DFT results

HSE predicts that AgNiAuO4 in No. 10 has a calculated band gap of 0.99 eV.